Compound  Symmetry  Case  Theory  Remark  Result
ZrN  Fm-3m  in compression along [110], other stresses relaxed  r²SCAN  -  stiffness of the softest long-wavelength acoustic mode at 14% compressive strain 67.3 GPa; stiffness of the softest long-wavelength acoustic mode at 20% compressive strain 4.1 GPa
amorphous Ga-Zn mixed oxide with a molar Ga-to-Zn ratio of 5:1  -  O atom (bonded to 2 Ga and 1 Zn; 2.06 Å from the defect) at interstitial H (charge +1; as a hydroxyl; nearest metals Ga at 2.4 Å, Zn at 2.5 Å, Ga at 3.0 Å, Ga at 3.1 Å and Ga at 3.2 Å)  r²SCAN  such values missed their lab check; a learned potential made the glass  ¹⁷O QCC (C_Q) 3.56 MHz; electric-field-gradient (EFG) asymmetry η 0.52
(0001)-oriented GaN with NH₂ (θ = 0.75) and NH₃ (θ = 0.25) preadsorbed on separate top Ga atoms, plus HF adsorbed at an areal density of 3.8 × 10¹⁴ cm⁻²  -  removal of one surface atom as GaF3(g), in-plane supercell area: 1.05 nm2  rev-vdW-DF2//r²SCAN+rVV10  not checked against measurements; an upper bound; the polar slab has an unscreened field  minimum removal energy over the sites sampled, any ligands coming from the surface 6.96 eV
OH-terminated amorphous HfO₂ (6.7 OH nm⁻²)  -  reaction O-H* + InMe3 → O-InMe2* + CH4 (first ligand exchange), computational cell spanning 1.19 nm^2  r²SCAN+rVV10  one patch of a glass that a learned potential made  energy of the slab's highest occupied state with respect to vacuum prior to reaction -5.68 eV; pre-reaction slab LUMO (vs. vacuum) -1.43 eV; outward dipole change Δμ per cell (TS − initial surface) -0.01 e Å
fluorinated β-Ga₂O₃ (010) surface with an F coverage of 11.6 nm⁻²  -  ligand transfer F* + SiBr(CH3)3 → Br* + SiF(CH3)3, which hands Br to a top Ga atom (originally bonded to 3 F and 2 O), in-plane supercell area: 1.37 nm2  r²SCAN+rVV10  not checked against measurements; the surface is metastable, as it has a lower form  energy of the lowest-energy bound state located relative to the separated reactants -2.20 eV
perovskite CaTiO3 with 1 Sr for Ca and 1 Hf for Ti in 8 formula units  -  one quasi-random cell, stress-free, space group P1, pseudocubic axes a ≤ b ≤ c  r²SCAN+rVV10  not checked against measurements; the perovskite cell's tilts and polarity may come from its cation order; the cell is polar, so this may be a frozen ferroelectric's response; includes local shifts around the defects  polarization estimated from nominal ionic charges 10.4 μC cm⁻²
ZrCl₄ adsorbed on Co(0001) bearing a monolayer H overlayer in fcc hollows  -  molecularly adsorbed at 1.19 per nm²  vdW-DF2  not checked against measurements  electronic adsorption energy ΔE_ads, exothermic negative -0.42 eV
reaction Si2H6* + F* → SiH3SiH2* + HF* on Ru/Si-terminated CsCl-type RuSi(110) precovered with 12.3 F per nm²  -  periodic surface cell of 0.97 square nanometres  harmonic transition-state theory on rev-vdW-DF2  this method missed its lab check on clean surfaces' barriers; the surface itself rearranges; the layer rearranges into a lower form than its reference; an adsorbed state may be short-lived; it may split as it lands; the layer has a lower arrangement that the search missed; may include a further rebuilding of the surface; only an estimate, as no saddle converged  log10 k_fwd (s⁻¹ per site, unit coverages) at 200 °C -1.5; log10 k_fwd (s⁻¹ per site, unit coverages) at 300 °C 0.6; log10 k_fwd (s⁻¹ per site, unit coverages) at 400 °C 2.0
monoclinic ZrO2  P21/c  Ga on Zr's site next to La on Zr's site, charge -1, spin 1/2, about C1 symmetry, nucleus: Zr with 7 O at 2.07 to 2.22 Å, 2.18 Å from the atom with the most spin  r²SCAN on HSE06 geometries  this charge is never the stable one  ⁹¹Zr quadrupole coupling constant CQ -20.0 MHz; spin density integrated over the atom's Voronoi cell -0.006 electrons
diamond cubic Si  Fd-3m  S on Si's site next to Te on Si's site, net spin 0 μB at charge +2 and 1 μB at charge +1  r²SCAN  depends on the cell's size; such barriers missed their lab check, and real ones can be far lower  Marcus barrier height for electron trapping at the defect with charge +2 1.00 eV; classical thermal barrier for hole capture from the 1D configuration-coordinate model, starting charge state +1 1.52 eV; Marcus-theory energy barrier to hole capture, initial charge +1 2.26 eV
the first transition state in the aqueous oxidation of the Si-Ge bond of Si(GeH3)(SiH3)(OH)-GeH3 (a cluster model of SiGe) by H2O2  -  3 further explicit waters, etchant at 1 mol/L, multistep oxidation; at this point: Si-O forms and H transfer  ωB97M-V/SMD//B3LYP-D4  -  Wiberg bond index (WBI) for the Si-Ge bond to the departing group 0.79; IAO-derived charge of the silicon center 0.71 e; partial charge on the leaving germanium from intrinsic atomic orbital analysis 0.03 e; Wiberg index for the partially formed Si-O bond 0.32
RuCl₄ + SiH₂Cl₂ → Ru(SiHCl₂)Cl₃ + HCl silylation transition state in the gas phase  -  on the singlet potential energy surface  ωB97X-D3(BJ)  -  absolute frequency of the imaginary mode 664 1/cm; Ru–Cl bond length (additional bond between the reactants) 2.67 Å; Ru–Cl Mayer BO (additional inter-reactant bond) 0.32; Ru–H bond length (additional bond between the reactants) 1.60 Å; Ru–H Mayer BO (additional inter-reactant bond) 0.55; Cl–Si bond length (additional bond between the reactants) 2.86 Å